Computed values

Q: What does HSE06+D3(BJ)//r²SCAN+rVV10 give for a 6-atom Ru cluster on α-cristobalite SiO2(101) with 4.9 Si-CH3 per nm² (lowest form found, unreacted with the surface) (remark: the same calculation in r2SCAN+rVV10 missed its lab check; rests on an intact structure that is metastable against reacting with the surface; the program warned about an electronic state)?
A: The binding energy per atom relative to isolated adatoms (positive = bound) is 2.24 eV and the E_frag (4 + 2 atoms, fragments adsorbed) is 4.80 eV.

Task: estimate the r²SCAN+rVV10 result for MoOF4 adsorbed on non-crystalline TiO2 with 4.1 surface OH groups per square nanometer (1.46 nm² cell) (remark: one patch of a glass that a learned potential made).
Answer: adsorption-induced dipole moment per cell, positive if its positive end points away from the surface -0.20 e Å, ΔE_ZPE of adsorption 0.06 eV and ΔS_ads^harm at 250 °C, 1 bar -193 J/(mol K)